Within LDA, perovskite-phase SrTiO$_{3}$ with Bi occupying 4 of the Sr sites and Sc occupying 4 of the Ti sites in 8 formula units (single SQS cell, no applied stress, space group Cc, pseudocubic a ≤ b ≤ c, one domain, 0 K, clamped lattice) (remark: the same calculation in r2SCAN+rVV10 missed its lab check; a very soft mode makes the permittivity uncertain along one axis; the cell is polar, so this may be a frozen ferroelectric's response; omits the quantum motion that keeps real SrTiO3 non-polar) is found to have a lowest principal static dielectric constant of 38.0, an intermediate principal value of the static permittivity tensor of 43.2 and a maximum static dielectric eigenvalue ε$_{max}$ of 223.
Within r2SCAN+rVV10 with PBEsol's Born charges and ε∞, a rutile TiO$_{2}$ supercell (16 formula units) with 1 Y and 1 V substituting for Ti atoms (lowest-energy configuration found, relaxed to zero stress, space group P1, ideal rutile axes with a ≤ b, single domain at 0 K and constant strain) (remark: this method missed its lab check; the rutile cell can't hold a distortion that may lower it; the cell is polar, so this may be a frozen ferroelectric's response; undoped rutile TiO2 comes out much too soft) is found to have a lowest principal static dielectric constant of 83.7, an intermediate principal value of the static permittivity tensor of 180 and a maximum static dielectric eigenvalue ε$_{max}$ of 241.